Pd4Co2Si3 (space group Amm2), spins ferromagnetic / PBE / volume 13.3 Å³/atom